The (310) surface of Ta2NbB2 [P4/mbm] was studied in r²SCAN, where its surface energy equals 3.55 J/m2.

NiGe2 [Cmce] was studied in r²SCAN, where its shear modulus equals 52 GPa and its Young's modulus equals 136 GPa.

rhombohedral Ag$_3$BO$_3$ (silver orthoborate) [R$\bar{3}$c, #167] was studied in r2SCAN+rVV10, where its magnetic moment equals 0.00 μB/atom.

Within r2SCAN+rVV10, trigonal SbTe$_2$ (11$\bar{2}$2) [P$\bar{3}$m1, #164] is found to have a surface energy of 0.25 J/m2.

The (201) surface of Zr3Si [P42/n] was studied in r²SCAN, where its work function equals 3.46 eV.

Within G0W0 from r2SCAN (with r2SCAN's spin-orbit coupling added), wurtzite LiBr [P63mc] is found to have a calculated least direct gap by G0W0 with spin-orbit coupling of 7.88 eV and a calculated excess of the least direct gap over the band gap by G0W0 with spin-orbit coupling of 0.00 eV.

Within r²SCAN, monoclinic Pd$_5$Au$_2$ [C2/c, #15] is found to have a magnetic moment of 0.18 μB/atom.

orthorhombic K$_4$NaTa$_5$O$_{15}$ [Pmm2, #25] was studied in r2SCANh, where its formation energy equals -2.92 eV/atom.